Computed values

According to r²SCAN, triclinic Rb3CuO3 (space group #2) has a Bader volume averaged over Rb sites of 25.0 Å3, a Bader volume averaged over Cu sites of 12.2 Å3 and a Bader volume averaged over O sites of 16.0 Å3.
According to r²SCAN, Ba3IrAu (space group P21/m) has a Bader volume averaged over Ba sites of 34.4 Å3, a Bader volume averaged over Ir sites of 33.0 Å3 and a Bader volume averaged over Au sites of 48.3 Å3.
At the r²SCAN+U level, monoclinic Li3V2(PO4)3 shows a Bader volume averaged over Li sites of 3.3 Å3, a Bader volume averaged over V sites of 8.0 Å3, a Bader volume averaged over P sites of 2.8 Å3 and a Bader volume averaged over O sites of 15.7 Å3.
At the r²SCAN level, elpasolite K2NaAlH6 shows a Bader volume averaged over K sites of 19.8 Å3, a Bader volume averaged over Na sites of 9.4 Å3, a Bader volume averaged over Al sites of 4.7 Å3 and a Bader volume averaged over H sites of 12.7 Å3.
According to r²SCAN, tetragonal EuAu5Ga (space group #119) has a Bader volume averaged over Eu sites of 18.2 Å3, a Bader volume averaged over Au sites of 20.9 Å3 and a Bader volume averaged over Ga sites of 13.9 Å3.
At the r²SCAN level, orthorhombic La3PdSi2 (space group #62) shows a Bader volume averaged over La sites of 25.5 Å3, a Bader volume averaged over Pd sites of 23.3 Å3 and a Bader volume averaged over Si sites of 31.0 Å3.
According to r²SCAN, monoclinic Ti2Nb (space group #11) has a Bader volume averaged over Ti sites of 14.8 Å3 and a Bader volume averaged over Nb sites of 23.0 Å3.
According to r²SCAN+U+rVV10, monoclinic KMgVBr6 (space group #15) has a Bader volume averaged over K sites of 22.0 Å3, a Bader volume averaged over Mg sites of 5.9 Å3, a Bader volume averaged over V sites of 10.3 Å3 and a Bader volume averaged over Br sites of 39.0 Å3.
According to r²SCAN+U, monoclinic Cs2NaNiF6 (space group #12) has a Bader volume averaged over Cs sites of 32.1 Å3, a Bader volume averaged over Na sites of 8.0 Å3, a Bader volume averaged over Ni sites of 7.1 Å3 and a Bader volume averaged over F sites of 14.5 Å3.
According to r²SCAN, rhombohedral Sr2YSbO6 (space group #148) has a Bader volume averaged over Sr sites of 16.9 Å3, a Bader volume averaged over Y sites of 11.8 Å3, a Bader volume averaged over Sb sites of 8.7 Å3 and a Bader volume averaged over O sites of 14.5 Å3.
At the r²SCAN+U level, monoclinic CaMn3V4O12 (space group #12) shows a Bader volume averaged over Ca sites of 11.2 Å3, a Bader volume averaged over Mn sites of 9.1 Å3, a Bader volume averaged over V sites of 7.1 Å3 and a Bader volume averaged over O sites of 11.3 Å3.
At the r²SCAN level, tetragonal BaNiAl6 (space group #123) shows a Bader volume averaged over Ba sites of 25.4 Å3, a Bader volume averaged over Ni sites of 27.1 Å3 and a Bader volume averaged over Al sites of 17.7 Å3.
At the r²SCAN level, Tl2Cr2SnS6 (space group P-31m) shows a Bader volume averaged over Tl sites of 30.7 Å3, a Bader volume averaged over Cr sites of 9.8 Å3, a Bader volume averaged over Sn sites of 14.5 Å3 and a Bader volume averaged over S sites of 26.1 Å3.
At the r²SCAN+rVV10 level, cubic Cs3BiO3 (space group #198) shows a Bader volume averaged over Cs sites of 35.1 Å3, a Bader volume averaged over Bi sites of 30.6 Å3 and a Bader volume averaged over O sites of 18.0 Å3.
At the r²SCAN level, rhombohedral BaZn6Ga12 (space group #166) shows a Bader volume averaged over Ba sites of 27.2 Å3, a Bader volume averaged over Zn sites of 16.8 Å3 and a Bader volume averaged over Ga sites of 19.4 Å3.
According to r²SCAN+rVV10, monoclinic CsKGeTeS2 (space group #12) has a Bader volume averaged over Cs sites of 38.8 Å3, a Bader volume averaged over K sites of 23.4 Å3, a Bader volume averaged over Ge sites of 15.4 Å3, a Bader volume averaged over Te sites of 52.6 Å3 and a Bader volume averaged over S sites of 36.2 Å3.